DFT results

According to r2SCAN on r2SCAN+rVV10 geometries, a C atom (in C9H23HfN2O; bonded to 3 H and N; 3.9 Å above the adsorbate-free surface's top heavy atom) of the adsorbed product of the step O-Hf(NEtMe)3* + iPrOH → O-Hf(NEtMe)2(OiPr)* + HNEtMe (earlier: Hf(NEtMe)4 binds at O-H and loses NEtMe as HNEtMe) on α-cristobalite SiO2 (101) with silanol number αOH = 4.9 nm⁻² (single silanols) (surface coverage 0.61 nm⁻²) (remark: the product may have lower forms) has a net Bader charge of the carbon atom in the ground state of 0.39 e, a Bader charge of C with the core hole (hole charge included) of -0.74 e and an increase in the adsorbate's Bader electron population with the core hole (an overestimate of the charge transfer) of 0.09.

According to r2SCAN+rVV10//rev-vdW-DF2, the reaction CHOH* → CH* + OH* on Si-terminated C54-TiSi2(111) (remark: the same calculation in rev-vdW-DF2 missed its lab check) has an activation barrier relative to the adsorbed reactant of 0.42 eV.

At the ωB97M-V//ωB97X-D3(BJ) level, the gas-phase dissociation GaH2(OH) → GaH2 + OH (remark: not checked against measurements) shows a bond dissociation energy (BDE) at 0 K of 4.56 eV.

At the r2SCAN-D4//ωB97X-D3(BJ) level, electron-impact ion-pair formation from gas-phase CF3CF2CH3 yielding CH3CF2⁺ and CF3⁻ (parent molecule: 1,1,1,2,2-pentafluoropropane) (remark: not checked against measurements) shows a 0 K thermochemical threshold energy of 10.01 eV.

According to HSE06, a B_Si-V_Si pair in diamond cubic Si (N↑ − N↓ equivalent to 0 μB at q = +1 and 1 μB at q = 0) has an offset ΔQ of the potential energy curve minima for charge states +1 and 0 of 3.65 amu^½ Å and a maximum atomic displacement between charge states +1 and 0 of 0.36 angstrom.

According to RPBE on r2SCAN+rVV10 geometries, isolated Pd atom on free-standing monolayer h-BN with a tetravacancy (one N and its 3 neighbours removed) whose 6 rim sites are occupied by O (remark: the same calculation in r2SCAN+rVV10 missed its lab check) has a transition-state energy relative to the isolated atom, for passage through the sheet of 0.51 eV and an energy relative to an adatom on the pristine sheet at the transition state for passing through of 0.99 eV.

At the ωB97M-V//ωB97X-D3(BJ) level, the gas-phase dissociative electron attachment e⁻ + GeMeCl2 → GeCl2⁻ + CH3 (remark: not checked against measurements) shows a 0 K thermochemical threshold energy of -0.20 eV.

At the r2SCAN level, the 90-degree Shockley partial in Ge (space group Fd-3m, #227) (Burgers vector 1/6⟨112⟩, line along ⟨110⟩, glide plane (111), core structure: glide set, with the single-period reconstruction, dipole array with cores 20 Å apart) (remark: not checked against measurements) shows a shortest Ge–Ge bond in the dislocation core of 2.40 angstrom and a largest Ge–Ge bond distance in the core region of 2.56 angstrom.

At the r2SCAN level, Zr substituting for In at an IDB*-type inversion domain boundary on (10-10) in InN (space group P63mc, #186) (charge state +1) (remark: not checked against measurements) shows a segregation energy at the site closest to the fault plane (negative = bound) of 0.004 eV and an E_seg at the most stable site near the fault, negative for binding of -0.127 eV.

At the PBEsol on r2SCAN geometries level, 1/3[11-20](0001) slip in AlTi2C (space group P63/mmc, #194) (slip between atomic layers separated by 2.28 Å) (remark: not checked against measurements) shows an unstable stacking fault energy γ_usf with relaxation only normal to the slip plane of 1445 mJ/m².

According to B2GP-PLYP-D3(BJ)//ωB97X-D3(BJ), the gas-phase ion-pair formation e⁻ + IrMe(CO)4 → Ir(CO)4⁺ + CH3⁻ + e⁻ (remark: not checked against measurements) has a 0 K thermochemical threshold energy of 9.25 eV.

According to HSE06, the point defect Ti_Ga in zinc-blende GaP (space group F-43m, #216) (most stable geometry for each charge state) (remark: not checked against measurements) has a hydrostatic strain-induced shift in formation energy for charge state q = -1 at ΔV/V = -1.5%, with EF at the valence band maximum of 59 meV, a hydrostatic strain-induced shift in formation energy for charge state q = -1 at ΔV/V = +1.5%, with EF at the valence band maximum of -58 meV, a change in defect formation energy at -2% biaxial strain in the (001) plane, most favorable orientation, charge state -1, Fermi level at the VBM of -8 meV, a change in defect formation energy at +2% biaxial strain in the (001) plane, most favorable orientation, charge state -1, Fermi level at the VBM of -239 meV, a ΔE_form (-1% strain, uniaxial stress ∥ [110], q = -1, EF at VBM, most stable orientation) of -41 meV and a ΔE_form (+1% strain, uniaxial stress ∥ [110], q = -1, EF at VBM, most stable orientation) of -58 meV.